{"formula": "(101̄0)-oriented hexagonal Al₂MgB₆ surface", "sg": "P6/mmm, hexagonal", "case": "18.2 Å thin film", "xc": "r²SCAN", "electronic density of states near the Fermi level (within about 0.2 eV) [states/eV per atom]": 0.130}
{"formula": "(112̄0)-oriented rhombohedral NbTa₂VC₄ surface", "sg": "R3m, rhombohedral", "case": "7.7 Å thin film", "xc": "PBEsol", "electronic density of states near the Fermi level (within about 0.2 eV) [states/eV per atom]": 0.576}
{"formula": "(101)-oriented tetragonal FeTa₅ surface", "sg": "P4/mmm, tetragonal", "case": "9.1 Å thin film", "xc": "HSE06", "electronic density of states near the Fermi level (within about 0.2 eV) [states/eV per atom]": 0.672, "spin polarisation in the vicinity of the Fermi level [%]": -4.01, "largest on-site spin moment [μB]": 2.632}
{"formula": "(100)-oriented orthorhombic CuCaP₂ surface", "sg": "Cmcm, orthorhombic", "case": "10.2 Å thin film", "xc": "PBEsol", "electronic density of states near the Fermi level (within about 0.2 eV) [states/eV per atom]": 0.347}
{"formula": "PtNiZn3", "sg": "C2/c", "xc": "vdW-DF3-opt2", "electronic density of states near the Fermi level (within about 0.2 eV) [states/eV per atom]": 0.297}
{"formula": "(100)-oriented tetragonal Pt₄Rh₄Ru surface", "sg": "I4/mmm, tetragonal", "case": "4.1 Å thin film", "xc": "PBEsol", "electronic density of states near the Fermi level (within about 0.2 eV) [states/eV per atom]": 2.271}
{"formula": "rhombohedral PtRu", "sg": "R3̄m, rhombohedral", "xc": "r²SCAN+SOC", "electronic density of states near the Fermi level (within about 0.2 eV) [states/eV per atom]": 0.928, "avg. Fermi velocity v_F [10⁵ m/s]": 5.205}
{"formula": "(100)-oriented tetragonal NbNiGe₂ surface", "sg": "P4/nmm, tetragonal", "case": "11.0 Å thin film", "xc": "r²SCAN", "electronic density of states near the Fermi level (within about 0.2 eV) [states/eV per atom]": 0.569, "spin polarisation in the vicinity of the Fermi level [%]": -18.50, "largest on-site spin moment [μB]": 0.468}
{"formula": "(010)-oriented monoclinic PtCo₃Fe surface", "sg": "P2₁/m, monoclinic", "case": "5.4 Å thin film", "xc": "r²SCAN", "electronic density of states near the Fermi level (within about 0.2 eV) [states/eV per atom]": 0.757, "spin polarisation in the vicinity of the Fermi level [%]": -70.36, "largest on-site spin moment [μB]": 3.203}
{"formula": "(100)-oriented tetragonal SnAg₂Au surface", "sg": "I4̄m2, tetragonal", "case": "6.5 Å thin film", "xc": "HISS", "electronic density of states near the Fermi level (within about 0.2 eV) [states/eV per atom]": 0.250}
{"formula": "(100)-oriented tetragonal PtB surface", "sg": "I4/mmm, tetragonal", "case": "5.7 Å thin film", "xc": "HISS+SOC", "remark": "doubtful", "electronic density of states near the Fermi level (within about 0.2 eV) [states/eV per atom]": 0.148}
{"formula": "(100)-oriented orthorhombic Cu₂Ag₃Au₂ surface", "sg": "Cmmm, orthorhombic", "case": "10.2 Å thin film", "xc": "PBEsol", "electronic density of states near the Fermi level (within about 0.2 eV) [states/eV per atom]": 0.319}